DFT (LDA) run on monoclinic Al2AsN (space group Cm, #8) (remark: doubtful: it includes the strain energy of another functional's geometry) finished: mixing energy relative to AlN and AlAs in the P63mc structure = 206.9 meV/atom